DFT-r2SCAN run on amorphous InGaZnO4 (cooled at 270 K/ps), In atom (bonded to 6 O; 3.83 Å from the defect) at an O vacancy holding one H (charge -1; as H on metal; the missing O was bonded to 2 In and 1 Ga; nearest metals Zn at 1.7 Å, In at 2.0 Å, In at 2.5 Å, Zn at 3.0 Å and Ga at 3.5 Å) (remark: not checked against measurements; a learned potential made the glass; it may ionize in a larger cell; metals trap two of the electrons, and in HSE06 such forms are almost never as stable as charge +1; without the cell's charged background, about 0.2 eV higher per unit of positive charge; with the core hole its sign may differ) finished: initial-state In 1s binding-energy shift (relative to its element's mean in the defect-free film) = -0.19 eV, initial-state In 1s binding-energy shift (relative to the same atom without the defect) = -0.11 eV